Calculated properties

V₂₅O₃₂ (P1) by r2SCAN+U -> enthalpy of formation -2.36 eV atom⁻¹
Ca₄SiP₄ (P4₂/nmc) by r2SCAN meta-GGA -> enthalpy of formation -1.20 eV atom⁻¹
NbV2Pt (P42/mmc) by r2SCAN meta-GGA -> enthalpy of formation -0.43 eV atom⁻¹
Li₄DyHo₃S₈ (R-3m) by r2SCAN meta-GGA -> enthalpy of formation -2.13 eV atom⁻¹
CsYbGeS₃ (Cmcm) by r2SCAN+rVV10 -> enthalpy of formation -1.40 eV atom⁻¹
NaCa₂TiCl₈ (P2/m) by r2SCAN+U+rVV10 -> enthalpy of formation -2.32 eV atom⁻¹
C9H13NO3 (P21) by r2SCAN+rVV10 -> enthalpy of formation -0.32 eV atom⁻¹
RbMgAsS3 (P21/m) by r2SCAN+rVV10 -> enthalpy of formation -0.97 eV atom⁻¹
C₁₂H₁₄N₂O₆S (C2/c) by r2SCAN+rVV10 -> enthalpy of formation -0.36 eV atom⁻¹
CsCuIn₂Br₈ (R-3) by r2SCAN+rVV10 -> enthalpy of formation -1.05 eV atom⁻¹
NaAuI₆ (P-1) by r2SCAN+rVV10 -> enthalpy of formation -0.38 eV atom⁻¹
CuPd2Te4 (C2/m) by r2SCAN meta-GGA -> enthalpy of formation -0.24 eV atom⁻¹